Calculated properties

delafossite CuAlO2 in R-3m was studied in derived from our DFT code (r2SCAN) and from harmonic phonons (PBEsol), where its PBEsol harmonic phonon heat capacity per unit volume at 298 K equals 2.97 MJ/(m³·K).

Within derived from VASP (r2SCAN) and from harmonic phonons (PBEsol), BaHoNi2O5 in P4/mmm is found to have a PBEsol harmonic phonon heat capacity per unit volume at 298 K of 2.84 MJ/(m³·K).

Within derived from VASP (r2SCAN) and from harmonic phonons (PBEsol), SmCo2Si2 in I4/mmm is found to have a PBEsol harmonic phonon heat capacity per unit volume at 298 K of 2.42 MJ/(m³·K).

Within derived from our DFT code (r2SCAN+U) and from harmonic phonons (PBEsol), Ni3MnO6 in R3 is found to have a PBEsol harmonic phonon heat capacity per unit volume at 298 K of 3.29 MJ/(m³·K).

Within derived from our DFT code (r2SCAN) and from harmonic phonons (PBEsol), MnPu2N3 in Immm is found to have a PBEsol harmonic phonon heat capacity per unit volume at 298 K of 2.58 MJ/(m³·K).